Computed values

When the Yᵢ defect in silicon-I (q = +1, S = 1, approx. C3v) is calculated with PBEsol on HSE06 geometries (remark: the ground state is unsure), the total net spin on silicon atoms is 1.77 electrons and the total net spin on yttrium atoms is 0.23 electrons.